DFT results

## trigonal MnLu2GeTe5 (#156), cell parameters taken from Sc2MnGeTe5
LDA results
maximum site-projected spin moment: 3.962 Bohr magnetons